{"formula": "tetragonal LiAg2TaSe4", "sg": "I-4", "xc": "r2SCAN meta-GGA", "hole effective mass (harmonic mean over directions) [m_0]": 0.873}
{"formula": "tetragonal CoAg", "sg": "P4/nmm", "xc": "EAM (force field)", "single-crystal elastic constant C44 [GPa]": 69.64, "isotropic Poisson ratio (VRH)": 0.347, "longitudinal sound velocity v_l (polycrystalline) [km/s]": 4.495, "isotropic aggregate V_S [km/s]": 2.173, "Debye temperature from elastic constants [K]": 300.1}
{"formula": "orthorhombic MgSnO2", "sg": "Imma", "xc": "DFT-LDA", "calculated E_g^dir [eV]": 1.867}
{"formula": "monoclinic Ba2InGaO5", "sg": "Cm", "case": "ε_biax = +1% in the (001) plane", "xc": "SG4", "hole effective mass (harmonic mean over directions) [m_0]": 4.443, "strain-induced change in total energy [meV per atom]": 1.343, "average of the two in-plane principal stresses (tension taken as positive) [GPa]": 1.486}